DFT results

Q: What does r2SCAN ΔSCF give for a carbon-on-oxygen substitution in baddeleyite-type HfO<sub>2</sub> (charge +4, on the O site with 3 Hf at 2.04 to 2.14 Å, atom: C with 2 O at 1.31 to 1.33 Å and 2 Hf at 2.38 to 2.62 Å, part of the defect) (remark: such values missed their lab check; less sure, as charge may have moved towards the hole)?
A: The ΔE<sub>B</sub>(C 1s) relative to C_i (q = +4) is -2.96 eV and the final-state component of the C 1s CLS (vs. C_i with q = +4) is -0.53 eV.

Task: estimate the PBEsol ΔSCF on r2SCAN+rVV10 geometries result for a C atom (in a molecule with no bond to the surface; bonded to 3 H and C; C-C 1.51 Å; one of 3 alike) of intact adsorbed Hf(NEtMe)4 on α-cristobalite SiO<sub>2</sub>(101) surface with 4.9 single silanol groups per nm² (coverage 0.61 per nm²) (remark: not checked against measurements; at best metastable, as a reacted form is lower).
Answer: C 1s core-level shift (CLS) relative to the C atom with 3 H and one C as nearest neighbors in the free Hf(NEtMe)4 molecule -0.30 eV

Q: What does RPBE ΔSCF on r2SCAN+rVV10 geometries give for a C atom (bonded to H, 2 C and Pt) of intact adsorbed Pt(MeCp)Me3 on bare NiSi(010), in the setting Pnma, whose b is the shortest axis (coverage 0.89 per nm²) (remark: not checked against measurements; the thin slab distorts; the surface is metastable, as it has a lower form; partly dissociated, with a bond stretched by over 18%; at best metastable, as a reacted form is lower)?
A: The core-level C 1s binding-energy shift (relative to C bonded to H, 2 C and Pt in gaseous Pt(MeCp)Me3, 1.41, 1.43 and 2.33 Å from its heavy neighbours, after adding the adsorbate-free surface's work function) is -1.37 eV.

Task: estimate the r2SCAN ΔSCF on r2SCAN+rVV10 geometries result for a C atom (bonded to 2 H, C and Al; C-C 1.53 Å, C-Al 1.96 Å) of intact adsorbed AlEt3 on pristine surface of amorphous InGaZnO<sub>4</sub> (coverage 0.86 per nm²) (remark: not checked against measurements; one small patch, and a learned potential made the glass; at best metastable, as a reacted form is lower).
Answer: C 1s binding energy minus that of C with bonds to 2 H, C and Al in triethylaluminium vapour -0.22 eV, initial-state part of the C 1s shift (relative to C bonded to 2 H, C and Al in gaseous AlEt3) 0.97 eV and final-state (screening) part of the C 1s shift (relative to C bonded to 2 H, C and Al in gaseous AlEt3) -1.19 eV

Q: What does r2SCAN ΔSCF on r2SCAN+rVV10 geometries give for a C atom (in C8H24N4Ta; bonded to 3 H and N; one of 8 alike) of reacted Ta(NMe2)5 (split into C8H24N4Ta (on Al and O) and C2H6N (on Al)) on pristine α-Al<sub>2</sub>O<sub>3</sub>(0001) (coverage 0.73 per nm²) (remark: not checked against measurements; other products may be lower)?
A: The core-level C 1s binding-energy shift (relative to C bonded to 3 H and N in gaseous Ta(NMe2)5) is 0.32 eV, the initial-state part of the C 1s shift (relative to C bonded to 3 H and N in gaseous Ta(NMe2)5) is 1.21 eV and the final-state (screening) part of the C 1s shift (relative to C bonded to 3 H and N in gaseous Ta(NMe2)5) is -0.89 eV.

Q: What does PBEsol ΔSCF on r2SCAN+rVV10 geometries give for a C atom (in C2HF3O2; bonded to 3 F and C) of reacted CF3COOH (inserted into a surface Si-Si bond) on Si(100)-(2×1):H,OH with one of each on every dimer and all OH along the same edge of the row (coverage 0.85 per nm²) (remark: not checked against measurements; other products may be lower; less sure, as electrons probably drifted into a level that the hole pulls down)?
A: The ΔBE(C 1s) vs. C bonded to 3 F and C in CF<sub>3</sub>COOH(g) is -2.50 eV.

Q: What does PBEsol ΔSCF on r2SCAN+rVV10 geometries give for a C atom (in C2H5; bonded to 3 H and C) of reacted ZnEt2 (split into C2H5Zn (on N and Si) and C2H5 (on Si)) on clean β-Si<sub>3</sub>N<sub>4</sub>(0001) surface (coverage 0.67 per nm²) (remark: not checked against measurements; the surface is metastable, as it has a lower form; other products may be lower)?
A: The core-level C 1s binding-energy shift (relative to C bonded to 3 H and C in gaseous ZnEt2) is -0.61 eV.

Q: What does RPBE ΔSCF on r2SCAN+rVV10 geometries give for a C atom (bonded to 3 H and C, and to Ti of the surface) of intact adsorbed C2H6 on bare C54-TiSi2(001) (coverage 0.64 per nm²) (remark: not checked against measurements; the thin slab distorts; the surface is metastable, as it has a lower form)?
A: The C 1s binding energy shift with respect to C bound to 3 H and another C in gaseous C<sub>2</sub>H<sub>6</sub> (adsorbate-free surface's work function added) is -1.71 eV.

Task: estimate the r2SCAN ΔSCF on r2SCAN+rVV10 geometries result for a C atom (bonded to 3 H and N; one of 8 alike) of intact adsorbed Ti(NMe2)4 on pristine Ru(0001) (coverage 0.99 per nm²) (remark: not checked against measurements).
Answer: C 1s binding energy shift with respect to C bound to 3 H and one N in gas-phase TDMAT (work function of the adsorbate-free surface added) -0.39 eV, initial-state part of the C 1s shift (relative to C bonded to 3 H and N in gaseous Ti(NMe2)4, after adding the adsorbate-free surface's work function) 1.97 eV and final-state (screening) part of the C 1s shift (relative to C bonded to 3 H and N in gaseous Ti(NMe2)4, after adding the adsorbate-free surface's work function) -2.36 eV

Task: estimate the RPBE ΔSCF on r2SCAN+rVV10 geometries result for a C atom (bonded to H, 2 C and Ru, and to Mo of the surface; C-C 1.52 to 1.53 Å, C-Ru 2.12 Å, C-surface Mo 2.29 Å; one of 2 alike) of intact adsorbed (benzene)(1,3-cyclohexadiene)ruthenium on pristine Mo(110) (coverage 0.89 per nm²) (remark: not checked against measurements; partly dissociated, with a bond stretched by over 18%).
Answer: core-level C 1s binding-energy shift (relative to C bonded to H, 2 C and Ru in gaseous Ru(C6H6)(chd), 1.43, 1.52 and 2.16 Å from its heavy neighbours, after adding the adsorbate-free surface's work function) -0.39 eV

Task: estimate the PBEsol ΔSCF on r2SCAN+rVV10 geometries result for a C atom (bonded to 3 H and C; one of 2 alike) of intact adsorbed acetylacetone (enol) on bare InP(110) (coverage 0.68 per nm²) (remark: not checked against measurements).
Answer: C 1s core-level shift with respect to C bound to 3 H and one C in gas-phase acetylacetone, 1.50 Å from its non-hydrogen neighbour -0.53 eV

Q: What does RPBE ΔSCF on r2SCAN+rVV10 geometries give for a C atom (bonded to 2 F and C, and to O of the surface) of intact adsorbed hexafluorobutadiene on O-covered Ir(111) (0.25 ML, fcc sites, 2×2) (coverage 0.98 per nm²) (remark: not checked against measurements; at best metastable, as a reacted form is lower; a bond of the surface opens)?
A: The C 1s binding energy shift with respect to C bound to 2 F and another C in gaseous C<sub>4</sub>F<sub>6</sub> (adsorbate-free surface's work function added) is -1.07 eV.

Task: estimate the r2SCAN ΔSCF on r2SCAN+rVV10 geometries result for a C atom (in C10H9ClHf; bonded to 2 C and Hf, and to 2 W of the surface) of reacted HfCp2Cl2 (split into C10H9ClHf (on W), H (on W) and Cl (on W)) on pristine W(110) (coverage 0.88 per nm²) (remark: not checked against measurements; other products may be lower).
Answer: core-level C 1s binding-energy shift (relative to C bonded to H, 2 C and Hf in gaseous HfCp2Cl2, after adding the adsorbate-free surface's work function) -1.25 eV, initial-state part of the C 1s shift (relative to C bonded to H, 2 C and Hf in gaseous HfCp2Cl2, after adding the adsorbate-free surface's work function) 1.59 eV and final-state (screening) part of the C 1s shift (relative to C bonded to H, 2 C and Hf in gaseous HfCp2Cl2, after adding the adsorbate-free surface's work function) -2.84 eV

Task: estimate the PBEsol ΔSCF on r2SCAN+rVV10 geometries result for a C atom (bonded to 3 H and Pt, and to 2 Ru of the surface) of intact adsorbed Pt(MeCp)Me3 on bare RuAl(110) surface (coverage 1.00 per nm²) (remark: not checked against measurements; partly dissociated, with a bond stretched by over 18%; at best metastable, as a reacted form is lower).
Answer: C 1s XPS chemical shift vs. C bonded to 3 H and Pt in gas-phase (MeCp)PtMe3 (adsorbate-free surface work function added) -0.21 eV

Q: What does HSE06 ΔSCF on r2SCAN geometries give for the carbon vacancy in 4H-SiC [P6<sub>3</sub>mc, no. 186] (4H polytype, charge 0, on the C site with 4 Si at 1.89 Å, atom: C with 4 Si at 1.89 to 1.98 Å, 3.0 Å from the defect) (remark: such values missed their lab check)?
A: The C 1s binding energy shift with respect to the corresponding site in the pristine bulk is 0.28 eV and the C 1s XPS chemical shift vs. the mean of all carbon sites in the defect-free crystal is 0.31 eV.

Q: What does HSE06 ΔSCF on r2SCAN geometries give for a complex of a carbon-on-nitrogen substitution and the nitrogen vacancy in w-AlN (charge 0, atom: C with 4 Al at 1.86 to 1.94 Å, part of the defect) (remark: such values missed their lab check)?
A: The C 1s binding energy minus that of carbon substituting for nitrogen in charge state -1 is 0.79 eV.